Calculated properties

formula	case	theory	remark	⁹¹Zr Fermi contact term A_iso [MHz]
monoclinic zirconia	C dopant on an O site adjacent to a Mg dopant on a Zr site, charge -1, spin 1/2, on the O site with 3 Zr at a mean 2.09 Å, about C1 symmetry, nucleus: Zr with 6 O at 2.10 to 2.29 Å and 1 C at 2.38 Å, 2.38 Å from the atom with the most spin	r²SCAN on HSE06 geometries	this charge is never the stable one; the isotropic part is numerically unsure by about 3 MHz; the isotropic part lacks core polarization; in a test radical the isotropic part was over 25% off the all-electron value	-43.6